Calculated properties

germanium(IV) oxide in P3₂21, No. 154, 9 GPa / PBE0@PBE / calculated band gap: 5.98 eV [measured: GeO2 (hexagonal, quartz type, P3121) at ambient pressure: band gap = 6.6 eV]
ceric oxide in P4₂/mnm, No. 136 / GGA-PBE / calculated band gap: 1.91 eV [measured: CeO2 (Fm-3m): band gap = 3.2 eV (bulk)]
Nb₂OC in Imm2, No. 44 / GGA-PBE / calculated band gap: 0.00 eV
Bi₄O₃S₃ in P2/m, No. 10 / HSE / calculated band gap: 1.16 eV